Q: What does r2SCAN+U give for Li<sub>2</sub>BaCoO<sub>4</sub> (I-42m, tetragonal)?
A: The conduction-band density-of-states effective mass is 2.5 mₑ, the effective DOS N<sub>c</sub> (T = 300 K) is 1e+20 per cm³, the ΔE to next CB (same spin) is 0.03 eV, the exchange splitting between the conduction band minima of the two spin channels is 3.03 eV, the effective mass of holes is 3.0 mₑ and the valence band DOS mass is 5.5 mₑ.

Task: estimate the r2SCAN+U result for Rb<sub>3</sub>Fe(PO<sub>4</sub>)<sub>2</sub> (C2/m, monoclinic).
Answer: maximum spin moment within an atomic sphere 4.10 μ_B

Task: estimate the HSE result for Fr<sub>3</sub>OI (P6<sub>3</sub>/mmc, hexagonal).
Answer: computed minimum direct band gap 2.48 eV, computed band gap with SOC 2.35 eV and computed direct band gap with SOC 2.44 eV

Q: What does r2SCAN+U give for MgFeNpO6 (P-31c)?
A: The O 2p orbital occupancy per atom is 4.7 and the centroid of the occupied O 2p PDOS (E<sub>VBM</sub> = 0) is -2.41 eV.

Q: What does r2SCAN + SOC give for RbK2TlBr4 (P2/m)?
A: The energy separation of the spin-split valence bands is 0.00 meV, the linear-in-k valence-band spin-splitting parameter is 0.00 eV Å, the conduction band spin-splitting energy is 0.00 meV and the SOC-induced spin-splitting parameter α (conduction band) is 0.00 eV Å.

Task: estimate the r²SCAN result for La2Ir3PtGa4 (P-4m2).
Answer: Pt 5d orbital occupancy per atom 8.9, Pt 5d-band center vs. E<sub>F</sub> (occupied states) -3.84 eV, Ga 4s orbital occupancy per atom 1.1, Ga 4s-band center vs. E<sub>F</sub> (occupied states) -7.08 eV, Ga 4p orbital occupancy per atom 2.1 and Ga 4p-band center vs. E<sub>F</sub> (occupied states) -3.47 eV

Q: What does r²SCAN give for U2RhC2 (I4/mmm)?
A: The Drude plasma frequency is 2.69 eV, the rms band velocity at the Fermi level is 2.46 ×10⁵ m/s, the resistivity–mean free path product (ρλ) is 20.0 ×10⁻¹⁶ Ω m², the ħω_p,min is 1.72 eV, the maximum Drude plasma frequency is 3.06 eV and the product of bulk resistivity and mean free path (ρ<sub>0λ</sub>) along the optimal axis is 17.0 ×10⁻¹⁶ Ω m².

Q: What does r2SCAN+rVV10 give for C<sub>14</sub>H<sub>10</sub>O<sub>4</sub>N<sub>2</sub> (P-1, triclinic)?
A: The incompressibility is 28 GPa.

Q: What does r2SCAN+U give for In<sub>5</sub>Np<sub>2</sub>Cl<sub>12</sub> (C2/m, monoclinic)?
A: The E<sub>VBM</sub> − E<sub>VBM</sub>(opposite spin) is 0.80 eV and the onset of opposite-spin states above the bottom of the conduction band is 1.67 eV.

Task: estimate the r2SCAN+rVV10 result for Rb<sub>3</sub>Ac<sub>3</sub>PuS<sub>8</sub> (R-3m, rhombohedral).
Answer: Pu 5f orbital occupancy per atom 5.0, centroid of the occupied Pu 5f PDOS (E<sub>VBM</sub> = 0) -1.16 eV, S 3p orbital occupancy per atom 4.7 and centroid of the occupied S 3p PDOS (E<sub>VBM</sub> = 0) -1.44 eV

Q: What does r2SCAN+U give for Sr2V3O9 (P21/c)?
A: The V 3d orbital occupancy per atom is 2.9, the centroid of the occupied V 3d PDOS (E<sub>VBM</sub> = 0) is -4.13 eV, the O 2p orbital occupancy per atom is 4.9 and the centroid of the occupied O 2p PDOS (E<sub>VBM</sub> = 0) is -3.33 eV.

Task: estimate the r2SCAN + SOC result for YHBr<sub>3</sub> (P2/c, monoclinic).
Answer: energy separation of the spin-split valence bands 0.00 meV, linear-in-k valence-band spin-splitting parameter 0.00 eV Å, conduction band spin-splitting energy 0.00 meV and SOC-induced spin-splitting parameter α (conduction band) 0.00 eV Å

Task: estimate the HSE result for KTlAgF<sub>6</sub> (C2, monoclinic).
Answer: max. abs. magnetic moment per Ag atom (within atomic spheres) 0.63 μ_B

Task: estimate the r2SCAN+rVV10 result for Cs<sub>2</sub>UO<sub>2</sub>Br<sub>4</sub> (P2<sub>1</sub>/c, monoclinic).
Answer: Cs 5p orbital occupancy per atom 6.0, centroid of the occupied Cs 5p PDOS (E<sub>VBM</sub> = 0) -6.26 eV, U 6d orbital occupancy per atom 1.9, centroid of the occupied U 6d PDOS (E<sub>VBM</sub> = 0) -2.81 eV, U 5f orbital occupancy per atom 2.8 and centroid of the occupied U 5f PDOS (E<sub>VBM</sub> = 0) -1.88 eV

Q: What does r²SCAN give for Ag<sub>2</sub>PdF<sub>4</sub> (I4/mmm, tetragonal)?
A: The conduction-band density-of-states effective mass is 0.83 mₑ, the effective DOS N<sub>c</sub> (T = 300 K) is 1.9e+19 per cm³, the E<sub>CB2</sub> − E<sub>CB1</sub> is 0.38 eV, the effective mass of holes is 3.5 mₑ, the valence band DOS mass is 6.1 mₑ and the valence band effective density of states N<sub>v</sub> at room temperature is 3.8e+20 per cm³.

Q: What does r²SCAN give for KGaH<sub>2</sub> (Cmcm, orthorhombic)?
A: The rate of change of the band gap with pressure is 99.4 meV/GPa, the computed hydrostatic deformation potential of the gap (dE_g/dlnV) is -1.99 eV, the computed V(∂E<sub>g</sub>^dir/∂V) is -2.07 eV and the bulk modulus B is 20.1 GPa.

Q: What does r²SCAN give for SrCuW<sub>2</sub>O<sub>8</sub> (P-1, triclinic)?
A: The E<sub>form</sub> is -2.3 eV/atom.

Task: estimate the HSE result for γ-Ti<sub>3</sub>O<sub>5</sub> (C2/c, monoclinic).
Answer: largest eigenvalue of the hole effective mass tensor 5.6 mₑ, valence band DOS mass 1.0 mₑ and valence band effective density of states N<sub>v</sub> at room temperature 2.6e+19 per cm³

Q: What does r2SCAN shifted to the HSE06 gap give for BaCu<sub>2</sub>(AsO<sub>4</sub>)<sub>2</sub> (P2<sub>1</sub>/c, monoclinic)?
A: The RI (long-wavelength limit) is 1.79, the electronic part of the relative permittivity (ε<sub>el</sub>) is 3.21, the real part of the complex refractive index at 589 nm is 1.82, the long-wavelength birefringence is 0.032, the birefringence at 589 nm is 0.040 and the Abbe number is 31.

Task: estimate the r2SCAN+rVV10 result for UTeBr3 (P2/c).
Answer: volume per atom 35 Å^3/atom

Task: estimate the r²SCAN result for Fr<sub>3</sub>Au<sub>4</sub> (Cmcm, orthorhombic).
Answer: Fermi-level density of states 0.20 per eV per atom

Q: What does r²SCAN give for AgGaCr<sub>4</sub>Se<sub>8</sub> (F-43m, cubic)?
A: The Curie point is 134 K, the magnetic transition temperature (MFA) is 341 K, the asymptotic Curie temperature is 341 K, the spin-wave bandwidth is 78 meV, the stiffness constant D in the magnon dispersion E = Dq² is 73 meV Å² and the exchange stiffness constant is 1.2 pJ/m.

Q: What does r²SCAN give for Hf<sub>5</sub>Co<sub>2</sub>Ir (I4/mcm, tetragonal)?
A: The unscreened Drude plasma energy is 2.43 eV, the smallest principal Drude plasma energy ħω_p is 2.38 eV, the energy of the lowest-lying plasmon is 17.20 eV, the percentage of solar radiation absorbed by an opaque slab is 41 %, the luminous transmittance T<sub>lum</sub> for a 10 nm thin film is 20 % and the width of the energy range where the principal components of Re ε differ in sign is 0.00 eV.

Task: estimate the r²SCAN result for Ca2NiPd3Ga4 (P-4m2).
Answer: magnitude of e²qQ/h at the Ni site 3.18 MHz and highest ν<sub>NQR</sub>(Ni) 1.59 MHz